A (111) slab of dilithium oxide (Li2O) (Fm-3m, no. 225) (10.6 Å film) was studied in PBEsol, where its surface energy per unit area equals 0.61 J m⁻².

CuCoGeSi (Pmc2_1, no. 26) was studied in PET-OMat-S (machine-learned potential), where its GH equals 49.20 GPa and its aggregate Young's modulus Y (VRH) equals 131.5 GPa.

Within PBE+D3(BJ), the (100) surface of K2MgCl4 (I4/mmm) (7.4 Å film) is found to have an ionization potential (IP) of 6.07 eV.

A (10-10) slab of 2H-aluminum monophosphide (6.7 Å film) was studied in HSE06@PBE, where its calculated smallest valence-to-conduction band gap at the same k-point equals 3.017 eV. Experiment gives bulk AlP (zincblende, F-43m) a smallest direct gap of 3.63 eV (at zone centre, extrapolated to 0 K).